DFT results

The reaction O-GaEt2* + OH → O-GaEt(OH)* + Et (ligand's substitution by a radical; following O-H* + GaEt3 → O-GaEt2* + C2H6; the grafted Ga is bonded to one O and one OH of the surface) on hydroxylated (010) surface of β-Ga2O3 with terminal and bridging OH densities of 5.8 and 5.8 nm⁻², respectively (in-plane supercell area 1.37 nm²) was studied in rev-vdW-DF2//r2SCAN+rVV10 (remark: not checked against measurements; no saddle was found; the path ends above the lowest product, and the step's own rise may be far lower), where its maximum uphill energy along the full pathway through desorption, from any state to any later one equals 0.34 eV.
Within rev-vdW-DF2, P diffusion into the Sc-terminated ScSi(010) surface (axes c < a < b, 1.7 P atoms/nm², from its most stable site on the surface to that 2.15 to 4.3 Å deep) (remark: not checked against measurements; run without spin, though it may be magnetic; the saddle leads to a state with a displaced host atom) is found to have an Ea (overall, without ZPE) of 3.78 eV, a ZPE-corrected barrier minus uncorrected barrier of 0.01 eV and a pre-exponential factor k0 of the rate coefficient at 300 °C of 1.8e+12 s⁻¹.
The etch step (*Cl)2(*O)2AlCl → the surface without it + AlCl3(g) (AlCl3 leaving; once the site has reacted with 3 HCl) on bare α-Al2O3(1-102) (1.22 nm² cell) was studied in r2SCAN+rVV10 (remark: not checked against measurements; a lower path may exist; other bonds change too; the products lie above the transition state; the saddle covers only part of the step), where its largest forward energy span between any two states of the reaction profile, including desorption equals 2.98 eV.
The ligand transfer F* + SiCl(CH3)3 → Cl* + SiF(CH3)3, which hands Cl to a top Zn atom (originally bonded to 4 F and 1 O) on fluorinated w-ZnO(10-10) (11.9 F/nm²) (1.34 nm² slab cell) was studied in r2SCAN+rVV10 (remark: this method missed its lab check on barriers; a more strongly bound state lies off this path; the surface is metastable, as it has a lower form), where its effective activation energy Ea,eff (largest uphill climb from any state to a later one, desorption included) equals 0.65 eV.